At the r2SCAN+U level, a substitutionally disordered alloy of Mn1.5Ca0.5SiO4 (Pnma) shows an average magnitude of the local Mn spin moment (atomic spheres) of 4.25 μ_B.

At the r2SCAN+U level, a substitutionally disordered alloy of BiFe0.625Al0.375O3 (R3c) shows an average magnitude of the local Fe spin moment (atomic spheres) of 3.90 μ_B and an average magnitude of the local O spin moment (atomic spheres) of 0.06 μ_B.

At the DFT (r2SCAN) level, a substitutionally disordered alloy of Y1.5Gd0.5O3 (Ia-3) shows an average magnitude of the local Gd spin moment (atomic spheres) of 6.85 μ_B.

At the DFT (r2SCAN) level, a random alloy of Ba0.2Sr1.8CuO3 (Immm) shows an average magnitude of the local Cu spin moment (atomic spheres) of 0.45 μ_B.

At the r2SCAN+U level, a substitutionally disordered alloy of SrMo0.25Fe0.75O3 (P4/mmm) shows an average magnitude of the local Fe spin moment (atomic spheres) of 3.69 μ_B.

At the DFT (r2SCAN) level, a random alloy of Mn0.25Co0.75Pt3 (Pm-3m) shows an average magnitude of the local Co spin moment (atomic spheres) of 2.31 μ_B, an average magnitude of the local Mn spin moment (atomic spheres) of 4.09 μ_B and an average magnitude of the local Pt spin moment (atomic spheres) of 0.29 μ_B.

At the DFT (r2SCAN) level, a substitutionally disordered alloy of V0.75Fe2.25Se4 (C2/m) shows an average magnitude of the local Fe spin moment (atomic spheres) of 3.41 μ_B, an average magnitude of the local V spin moment (atomic spheres) of 1.67 μ_B and an average magnitude of the local Se spin moment (atomic spheres) of 0.06 μ_B.

At the DFT (r2SCAN) level, a random alloy of Co21GeWB6 (Fm-3m) shows an average magnitude of the local Co spin moment (atomic spheres) of 1.30 μ_B, an average magnitude of the local W spin moment (atomic spheres) of 0.12 μ_B and an average magnitude of the local B spin moment (atomic spheres) of 0.08 μ_B.

At the r2SCAN+rVV10 level, a substitutionally disordered alloy of Sn0.952Nb0.048Se2 (P-3m1) shows an average magnitude of the local Nb spin moment (atomic spheres) of 0.42 μ_B.

At the DFT (r2SCAN) level, a random alloy of W0.25Fe0.75 (Im-3m) shows an average magnitude of the local Fe spin moment (atomic spheres) of 2.56 μ_B and an average magnitude of the local W spin moment (atomic spheres) of 0.31 μ_B.

At the DFT (r2SCAN) level, a substitutionally disordered alloy of Gd1.25Y0.75WO6 (P2_12_12_1) shows an average magnitude of the local Gd spin moment (atomic spheres) of 6.86 μ_B.

According to r2SCAN+U, a substitutionally disordered alloy of Ni0.75Cu0.25Nb2O6 (Pbcn) has an average magnitude of the local Cu spin moment (atomic spheres) of 0.71 μ_B and an average magnitude of the local Ni spin moment (atomic spheres) of 1.70 μ_B.

At the DFT (r2SCAN) level, a substitutionally disordered alloy of Ga0.938Fe0.062P (F-43m) shows an average magnitude of the local Fe spin moment (atomic spheres) of 3.35 μ_B.

At the DFT (r2SCAN) level, a random alloy of Co0.75Zn0.25Pt (P4/mmm) shows an average magnitude of the local Co spin moment (atomic spheres) of 2.21 μ_B and an average magnitude of the local Pt spin moment (atomic spheres) of 0.29 μ_B.

At the r2SCAN+U level, a random alloy of Ni0.5Mg0.5Ta2O6 (P42/mnm) shows an average magnitude of the local Ni spin moment (atomic spheres) of 1.71 μ_B.

At the r2SCAN+U level, a substitutionally disordered alloy of V1.5Rh0.5O3 (C2/c) shows an average magnitude of the local V spin moment (atomic spheres) of 1.46 μ_B.